Fe$_{3}$Co$_{2}$Ni$_{3}$ (space group P4mm, no. 99)
functional: GAM
electronic DOS in a window of about ±0.2 eV centered on the Fermi energy: 0.984 states/eV per atom
electron spin polarization in an energy window around E$_{F}$: -71.78 %
largest local spin magnetic moment μ$_{spin}$: 2.804 μ_B

ordered Mg$_{0.5}$Zn$_{0.5}$Ag(110) surface (space group Fm$\bar{3}$m, no. 225), t$_{film}$ = 11.3 Å
functional: HSE06 hybrid DFT
electronic DOS in a window of about ±0.2 eV centered on the Fermi energy: 0.326 states/eV per atom